Calculated properties

K8NaLi3Sb4 (Imm2); PBEsol; harmonic average of the effective mass of holes over crystal directions 0.632 m0
CH4N2O (P21212), at 1 GPa; rVV10 (remark: doubtful); harmonic average of the effective mass of holes over crystal directions 3.790 m0
C6H6F8O6 (C2/c), under 2 GPa; LDA; harmonic average of the effective mass of holes over crystal directions 2.000 m0
C12H12Cl4N2Pt (P-1); rev-vdW-DF2 (remark: doubtful); harmonic average of the effective mass of holes over crystal directions 3.830 m0
C18H15IF3NO (P1); r²SCAN+rVV10 (remark: doubtful); harmonic average of the effective mass of holes over crystal directions 2.976 m0
perovskite LaLuO3; r2SCAN; harmonic average of the effective mass of holes over crystal directions 1.163 m0
Pb5HgSeTe5 (P3m1); PBEsol; harmonic average of the effective mass of holes over crystal directions 0.417 m0
ZrGeSi4N8 (I-4); GFN1-xTB (tight binding) (remark: doubtful); harmonic average of the effective mass of holes over crystal directions 8.041 m0
Cd5Be3S7Te (Cm), -2% uniaxial strain along [010]; r2SCAN; harmonic average of the effective mass of holes over crystal directions 0.560 m0; strain energy 2.058 meV/atom; σ (uniaxial, tension positive) -1.424 GPa
CH3SnNO (Pnma); PBEsol; harmonic average of the effective mass of holes over crystal directions 3.869 m0
La2MoWN6 (R3), lattice parameters set to Lu2MoWN6 values; PBEsol; harmonic average of the effective mass of holes over crystal directions 1.553 m0; median ħω of optical transitions 3.110 eV
SnSeO (P31), -0.5% biaxial strain in the (0001) plane; LDA; harmonic average of the effective mass of holes over crystal directions 1.245 m0